Calculated properties

restructured form of amorphous Al<sub>2</sub>O<sub>3</sub> with F, one impact of a neutral 5 eV H atom, incident along the normal, aimed at a point 0.1 Å from the highest Al atom, on a line that passes 0.84 Å from F 1.3 Å above the top and 0.10 Å from Al at the top, slab at 0 K by r2SCAN molecular dynamics (remark: one trajectory, not a mean; a learned potential made the glass) -> highest single-atom fluorine recoil energy in the target 0.25 eV
clean Ge(100)-p(2×2) with buckled dimers, surface Ge atom (bonded to 4 Ge, and to W of the adsorbate; 1.9 Å below the adsorbate-free surface's top heavy atom) beside the adsorbed product of the step WF5* → WF4* + F* (earlier: WF6 dissociates at its bond to F), coverage 0.78 per nm² by HSE06 ΔSCF on r2SCAN+rVV10 geometries (remark: its lab check passed, but had no case like this; a 3p hole stands in for the 3d one; the product may have lower forms; less sure, as electrons probably drifted into a level that the hole pulls down) -> Ge 3d5/2 binding energy (referenced to the vacuum level of the adsorbate-free surface, calibrated to one measured line) 33.63 eV, ΔE<sub>B</sub>(Ge 3d5/2) relative to the substrate line -0.19 eV
amorphous In-Ga oxide (In:Ga = 1:1), Ga atom (bonded to 5 O; 2.61 Å from the defect) at an O vacancy with one H 2.4 Å away (charge -1; as H on metal; the missing O was bonded to 1 In and 2 Ga; the metals nearest to the vacant site are Ga at 1.3 Å, In at 1.9 Å, Ga at 2.2 Å, Ga at 3.6 Å and In at 3.6 Å) by r²SCAN (remark: not checked against measurements; a learned potential made the glass; metals trap two of the electrons, and in HSE06 such forms are almost never as stable as charge +1; without the cell's charged background, about 0.2 eV higher per unit of positive charge; with the core hole its sign may differ) -> Ga 1s binding energy shift without final-state effects, relative to the Ga average in the defect-free film -0.45 eV, ΔE<sub>B</sub>(Ga 1s, initial state) with respect to the same site in the defect-free cell -0.60 eV
a free-standing (-101) film of 8 cation layers cut from monoclinic (P21/c) HfO2, with 3 NH3 taken up on each face per 35 Å² cell by one-shot HSE06 on r2SCAN+rVV10 orbitals and geometries (remark: not checked against measurements; some molecules are loosely bound and turn easily; sensitive to the arrangement of H) -> ionization energy shift with respect to the bare film (referenced to the bulk band edge, average of both faces) -2.33 eV
isolated Co adatom at the A-type step (square microfacet) of Ag(111) by transition-state theory on PBEsol with r2SCAN+rVV10's prefactor (remark: the same calculation in r2SCAN+rVV10 missed its lab check on barriers; only a scale, as the barrier is under 3 kT) -> k<sub>terrace</sub> per path for hopping (T = 25 °C) 1e+11 s⁻¹, k<sub>terrace</sub> per path for hopping (T = 100 °C) 1.9e+11 s⁻¹, k<sub>terrace</sub> per path for hopping (T = 250 °C) 3.8e+11 s⁻¹, k<sub>terrace</sub> per path for hopping (T = 400 °C) 5.6e+11 s⁻¹
the aqueous cleavage of the Si-H bond of SiH2(OH)-H by HF, 3 further explicit waters, etchant at 1 mol/L, associative path by ωB97M-V/SMD//B3LYP-D4 (remark: this method missed its lab check) -> ΔG‡ at 25 °C (maximum rise in G from the reactants or any prior minimum) 64.2 kJ mol⁻¹, log10 of the pseudo-first-order Eyring rate constant per bond in s⁻¹ at 25 °C and 1 mol/L etchant 1.5, log10 k<sub>Eyring</sub> (second order, per bond, k in L mol⁻¹ s⁻¹, dilute limit, 25 °C) 1.5
inner-sphere complex formation in water ([Co(H<sub>2</sub>O)<sub>6</sub>]³⁺ + Br⁻ ⇌ [CoBr(H<sub>2</sub>O)<sub>5</sub>]²⁺ + H<sub>2</sub>O) by ωB97M-V/SMD//B3LYP-D4 with 12 explicit outer waters plus a DLPNO-CCSD(T) correction found without them (remark: the same calculation in ωB97M-V/SMD missed its lab check; the method's mean absolute error on like measurements is 2.3 log units; a large T1 diagnostic; a species may have a lower form) -> common logarithm of the equilibrium binding constant at 25 °C 5.1
gaseous TiCl2Br, name: bromodichlorotitanium by binary-encounter-Bethe (BEB) theory on G0W0 levels//ωB97X-D3(BJ) (remark: not checked against measurements) -> peak electron-impact TICS 14.3 Å², energy of the electron-impact ionisation cross-section maximum 68 eV
Al<sub>2</sub>SiO<sub>5</sub> in the amorphous state, reaction Si-O + H2 → Si-H + H-O of one molecule with one Si-O bond, at one 1.57 Å bond picked for a low transition state, with the attacked Si bonded to 4 O, and the leaving O to 1 Si and 1 Al at an angle of 147° to the bond by r2SCAN+rVV10 (remark: a learned potential made the glass; the attacked bond doesn't fully break) -> ZPE correction to ΔE<sub>rxn</sub> (relative to the separated gas molecule and glass) 0.25 eV
gaseous SbH2(OSiMe3), name: dihydrido(trimethylsiloxo)antimony by r2SCAN-D4//ωB97X-D3(BJ) (remark: not checked against measurements) -> vertical ionization energy 9.01 eV, IP_ad (cation is a complex of weakly interacting fragments) 8.27 eV, EA (adiabatic) 0.44 eV, anion VDE 2.11 eV
XeF<sub>2</sub>* on bixbyite Y<sub>2</sub>O<sub>3</sub>(111) fluorinated with 3.1 bridging F per nm², coverage 0.52 per nm², reacted: split into Xe (on Y) and 2 × F (on Y), 2 Xe-F bonds opened by ωB97M-V//r2SCAN+rVV10 (remark: not checked against measurements; other products may be lower) -> reactive adsorption energy relative to the gas-phase molecule (negative = exothermic) -3.86 eV
2H-WSe2 (P63/mmc) with P on 2.08% of the Se sites (6.7×10²⁰ cm⁻³), bulk layered crystal, periodic array of neutral dopants, at the undoped r2SCAN+rVV10 lattice, no spin-orbit coupling by r2SCAN on r2SCAN+rVV10 geometries (remark: not checked against measurements) -> zone-folding-corrected Fermi velocity ratio v<sub>F</sub>(doped)/v<sub>F</sub>(undoped band) 0.94, spectral weight of the unfolded band at the Fermi surface 77 %, relative P weight in the band's Fermi-surface states 6.1 %, site-projected band weight at the Fermi surface (replaced atom, before doping) 0.5 %